Calculated properties

Within r2SCAN+rVV10, orthorhombic InCu<sub>6</sub>Ge (Pmm2, No. 25) is found to have a shear modulus μ of 49 GPa and a Young's modulus of 131 GPa.
monoclinic HfTe<sub>3</sub>(10-1) deposited on cubic CeO<sub>2</sub>(110) was studied in r2SCAN+rVV10 (remark: this method failed a lab check: work of separation), where its W<sub>sep</sub> equals 0.594 J/m2.